First-principles data

| formula | case | functional | remark | result |
|---|---|---|---|---|
| amorphous InGaZnO4 of low density (5.53 g/cm³) | Zn atom (with a share of the trapped electrons; neighbours O at 1.84, 2.06 and 2.11 Å; nearest metal In at 2.43 Å; 3.86 Å from the defect) at an O vacancy holding one H (charge -1; as H on metal; the missing O was bonded to 3 In and 1 Ga; nearest metals Ga at 1.9 Å, In at 2.6 Å, In at 2.7 Å, In at 3.1 Å and Ga at 3.2 Å) | r2SCAN ΔSCF | not checked against measurements; a learned potential made the glass; metals trap two of the electrons, and in HSE06 such forms are almost never as stable as charge +1; includes a lasting rearrangement of the glass; without the cell's charged background, about 0.2 eV higher per unit of positive charge | zinc 2p core-level binding energy minus its mean value in the film without defects -0.14 eV |
| amorphous InGaZnO4 capped with amorphous HfO2 | Zn atom (bonded to 5 O at 1.96 to 2.27 Å; 2.7 Å from the defect's centre; 0.3 Å into the amorphous InGaZnO4 from the interface) at an O vacancy with added H (charge +3; 0.2 Å into the amorphous InGaZnO4 from the interface) in a stack | r2SCAN ΔSCF on HSE06 geometries | atoms' shifts narrowly missed their lab check; one small model of the interface; includes a wider rearrangement of the stack; atoms move off their sites; the passivant doesn't stay bonded at the defect | Zn 2p CLS vs. the same atom with the defect absent 0.18 eV |
| amorphous In-Ga-Zn oxide (In:Ga:Zn = 1:3:6) | Zn atom (with a share of the trapped electrons; neighbours O at 1.95, 2.00 and 2.02 Å; nearest metal Zn at 2.62 Å; 1.8 Å from the defect) at an O vacancy (charge 0; the missing O was bonded to 4 Zn; nearest metals Zn at 1.6 Å, Zn at 1.7 Å, Zn at 1.8 Å, Zn at 1.9 Å and Zn at 2.7 Å) | r2SCAN ΔSCF | not checked against measurements; a learned potential made the glass | zinc 2p core-level binding energy minus its mean value in the film without defects 0.37 eV |
| zinc oxide (ZnO) | Li–S complex (LiZn–SO), charge -1, atom: Zn with 3 O at 1.97 to 1.98 Å and 1 S at 2.23 Å, 2.2 Å from the defect | HSE06 ΔSCF on r2SCAN geometries | such values missed their lab check, which had only other elements | Zn 2p core-level binding energy shift from the defect-free crystal -0.38 eV |
| a-InZnO (In:Zn = 1:3) | Zn atom (neighbours O at 1.91, 1.93, 1.95 and 1.97 Å; nearest metal Zn at 2.78 Å; 2.51 Å from the defect) at interstitial H (charge +1; as a hydroxyl; nearest metals Zn at 2.4 Å, Zn at 2.5 Å, Zn at 2.5 Å, Zn at 2.5 Å and In at 2.6 Å) | r2SCAN ΔSCF | not checked against measurements; a learned potential made the glass; without the cell's charged background, about 0.2 eV higher per unit of positive charge | zinc 2p core-level binding energy minus its mean value in the film without defects 0.16 eV |
| a-InZnO (In:Zn = 1:5) | metal atom (of those within 4 Å) whose 1s level changes most at interstitial H (charge +1) | HSE06 ΔSCF on r2SCAN geometries | not checked against measurements; a learned potential made the glass; without the cell's charged background, about 0.2 eV higher per unit of positive charge; most sites include a lasting rearrangement of the glass | average Zn 2p chemical shift at 7 zinc sites from the mean zinc binding energy in the defect-free film 0.16 eV; ΔE_B(Zn 2p) relative to the Zn average in the defect-free film (minimum of 7 Zn sites) -0.10 eV; Zn 2p core-level shift (CLS) from the mean Zn 2p BE of the defect-free film, maximum across the 7 sites that are Zn 0.58 eV |
| amorphous InGaZnO_x (In/Ga/Zn molar ratio 2/1/1) | Zn atom (with a share of the trapped electrons; neighbours O at 1.92 and 1.95 Å; nearest metal Ga at 2.45 Å; 1.55 Å from the defect) at an O vacancy (charge 0; the missing O was bonded to 1 In, 1 Ga and 1 Zn; nearest metals Zn at 1.5 Å, Ga at 1.7 Å, In at 2.1 Å, Ga at 2.9 Å and Zn at 3.5 Å) | r2SCAN ΔSCF | not checked against measurements; a learned potential made the glass | zinc 2p core-level binding energy minus its mean value in the film without defects 0.50 eV |
| a-GaZnO (Ga:Zn = 1:5) | Zn atom (neighbours O at 1.93, 1.93 and 2.01 Å; H at 1.78 Å; nearest metal Zn at 2.71 Å; 1.78 Å from the defect) at an O vacancy holding one H (charge +1; as H on metal; the missing O was bonded to 4 Zn; nearest metals Zn at 1.8 Å, Zn at 1.9 Å, Zn at 1.9 Å, Zn at 2.7 Å and Ga at 3.8 Å) | HSE06 ΔSCF on r2SCAN geometries | not checked against measurements; a learned potential made the glass; without the cell's charged background, about 0.2 eV higher per unit of positive charge | zinc 2p core-level binding energy minus its mean value in the film without defects 0.52 eV |
| amorphous InGaZnO_x (In/Ga/Zn molar ratio 1/1/2) | Zn atom (with a share of the trapped electrons; neighbours O at 1.93, 2.05 and 2.25 Å; nearest metal Ga at 2.41 Å; 4.02 Å from the defect) at interstitial H (charge -1; as a hydroxyl; nearest metals Zn at 2.3 Å, Zn at 2.3 Å, Ga at 2.5 Å, Ga at 2.8 Å and In at 3.0 Å) | LAK ΔSCF on r2SCAN geometries | not checked against measurements; a learned potential made the glass; metals trap two of the electrons, and in HSE06 such forms are almost never as stable as charge +1; without the cell's charged background, about 0.2 eV higher per unit of positive charge | zinc 2p core-level binding energy minus its mean value in the film without defects 0.28 eV |
| amorphous InGaZnO_x (In/Ga/Zn molar ratio 2/1/2) | Zn atom (with a share of the trapped electrons; neighbours O at 1.88, 2.03 and 2.26 Å; nearest metal Zn at 2.45 Å; 1.56 Å from the defect) at an O vacancy (charge 0; the missing O was bonded to 1 In and 3 Zn; nearest metals Zn at 1.5 Å, Zn at 1.6 Å, In at 2.0 Å, Zn at 3.1 Å and Ga at 3.6 Å) | HSE06 ΔSCF on r2SCAN geometries | not checked against measurements; a learned potential made the glass | zinc 2p core-level binding energy minus its mean value in the film without defects 0.02 eV |
| amorphous InGaZnO_x (In/Ga/Zn molar ratio 10/1/1) | Zn atom (neighbours O at 1.87, 1.91, 1.96 and 2.12 Å; nearest metal In at 3.01 Å; 2.76 Å from the defect) at interstitial H (charge +1; as a hydroxyl; nearest metals In at 2.5 Å, In at 2.6 Å, Zn at 2.8 Å, In at 3.1 Å and Ga at 3.3 Å) | HSE06 ΔSCF on r2SCAN geometries | not checked against measurements; a learned potential made the glass; without the cell's charged background, about 0.2 eV higher per unit of positive charge | zinc 2p core-level binding energy minus its mean value in the film without defects 0.38 eV |
| amorphous In-Ga-Zn oxide (In:Ga:Zn = 3:2:1) | Zn atom (neighbours O at 1.94, 1.99, 2.03 and 2.03 Å; nearest metal Ga at 3.02 Å; 2.9 Å from the defect) at an O vacancy (charge +2; the missing O was bonded to 3 In and 1 Ga; nearest metals Ga at 2.1 Å, In at 2.3 Å, In at 2.4 Å, In at 2.8 Å and Zn at 2.9 Å) | r2SCAN ΔSCF | not checked against measurements; a learned potential made the glass; includes a lasting rearrangement of the glass; without the cell's charged background, about 0.2 eV higher per unit of positive charge | zinc 2p core-level binding energy minus its mean value in the film without defects -0.03 eV |
| amorphous Ga-Zn oxide (Ga:Zn = 5:1) | Zn atom (neighbours O at 2.02, 2.14, 2.19 and 2.29 Å; H at 1.64 Å; nearest metal Ga at 2.91 Å; 1.64 Å from the defect) at an O vacancy holding one H (charge -1; as H on metal; the missing O was bonded to 2 Ga and 1 Zn; nearest metals Ga at 1.2 Å, Ga at 1.8 Å, Zn at 2.5 Å, Ga at 3.3 Å and Ga at 3.3 Å) | LAK ΔSCF on r2SCAN geometries | not checked against measurements; a learned potential made the glass; metals trap two of the electrons, and in HSE06 such forms are almost never as stable as charge +1; without the cell's charged background, about 0.2 eV higher per unit of positive charge | zinc 2p core-level binding energy minus its mean value in the film without defects 0.23 eV |
| a-GaZnO (Ga:Zn = 1:2) | Zn atom (with a share of the trapped electrons; neighbours O at 1.98, 2.00 and 2.07 Å; nearest metal Ga at 2.35 Å; 5.37 Å from the defect) at an O vacancy holding one H (charge -1; as H on metal; the missing O was bonded to 2 Ga and 1 Zn; nearest metals Zn at 1.6 Å, Ga at 1.8 Å, Zn at 3.0 Å, Ga at 3.2 Å and Zn at 3.3 Å) | r2SCAN ΔSCF | not checked against measurements; a learned potential made the glass; metals trap two of the electrons, and in HSE06 such forms are almost never as stable as charge +1; without the cell's charged background, about 0.2 eV higher per unit of positive charge | zinc 2p core-level binding energy minus its mean value in the film without defects -0.14 eV |